Computed values

Q: What does HSE06 give for a neutral Ga vacancy in Pt2CuGa in I4/mmm (32-atom cell, from the pure elements) (remark: doubtful: it includes the strain energy of another functional's geometry)?
A: The energy of formation is 3.07 eV.

Task: estimate the r2SCAN result for the neutral Ag vacancy in TiAgAl2 in P4mm (32-atom supercell, referenced to the pure elements).
Answer: energy of formation 0.91 eV

Q: What does rev-vdW-DF2 give for the neutral H interstitial in yttrium oxytelluride in I4/mmm (25-atom supercell, referenced to the pure elements) (remark: doubtful: it includes the strain energy of another functional's geometry)?
A: The energy of formation is 1.11 eV.

Q: What does HSE06 give for the neutral Li interstitial in ordered Rb1.5K0.5NaBi in P3m1 (32-atom supercell, referenced to the pure elements) (remark: doubtful: it includes the strain energy of another functional's geometry)?
A: The energy of formation is 0.84 eV.

Task: estimate the HSE06 result for the neutral S vacancy (site 3 of 3) in platinum sesquisulfide in R-3m (platinum-rich, 40 atoms/cell) (remark: doubtful: it includes the strain energy of another functional's geometry).
Answer: energy of formation 0.39 eV

Task: estimate the HSE06 result for a neutral Y vacancy in Y2ScN3 in Cmc21 (36-atom cell, from the pure elements) (remark: doubtful: it includes the strain energy of another functional's geometry).
Answer: energy of formation 10.93 eV

Task: estimate the LDA result for a neutral Al-on-Pt antisite (4-fold site) in Sr2Pt3PdAl4 in P-4m2 (30-atom cell, from the pure elements) (remark: doubtful: it includes the strain energy of another functional's geometry).
Answer: energy of formation 1.75 eV

Q: What does r2SCAN give for the neutral O vacancy (4-fold site) in SrLaTi2O6 in I-42m (40-atom supercell, referenced to the pure elements)?
A: The energy of formation is 6.46 eV.

Q: What does PBEsol give for a neutral Al-on-P antisite defect (next to 4 Al) in ordered Ga0.5Al2.5N2P in P3m1 (36-atom supercell, referenced to the pure elements)?
A: The energy of formation is 2.05 eV.

Task: estimate the rVV10 result for the neutral Se vacancy (site 1 of 3) in digallium triselenide in C2/m (gallium-rich, 30 atoms/cell).
Answer: energy of formation 1.18 eV

Task: estimate the HSE06 result for the neutral Sb vacancy (site 3 of 3) in ordered In0.25Al0.75P0.25Sb0.75 in Pmm2 (32-atom supercell, referenced to the pure elements) (remark: doubtful: it includes the strain energy of another functional's geometry).
Answer: energy of formation 3.93 eV

Task: estimate the vdW-DF2 result for the neutral Si vacancy (site 7 of 9) in ordered Ge0.4375Si0.5625 in Cm (germanium-rich, 48 atoms/cell) (remark: doubtful: it includes the strain energy of another functional's geometry).
Answer: energy of formation 2.80 eV

Task: estimate the HSE06 result for the neutral Cu vacancy in CaY2Cu in P4/mmm (32-atom supercell, referenced to the pure elements) (remark: doubtful: it includes the strain energy of another functional's geometry).
Answer: energy of formation 1.32 eV

Task: estimate the HSE06 result for the neutral Zr vacancy (next to 11 Zr) in YZr11 in P6/mmm (zirconium-rich, 36 atoms/cell) (remark: doubtful: it includes the strain energy of another functional's geometry).
Answer: energy of formation 1.18 eV

Q: What does HSE06 give for the neutral Si vacancy in Co9B2Si4 in I-42m (30-atom supercell, referenced to the pure elements) (remark: doubtful: it includes the strain energy of another functional's geometry)?
A: The energy of formation is 1.92 eV.

Task: estimate the HSE06 result for the neutral N vacancy in Ba2RuN2 in I4/mmm (25-atom supercell, referenced to the pure elements) (remark: doubtful: it includes the strain energy of another functional's geometry).
Answer: energy of formation 2.44 eV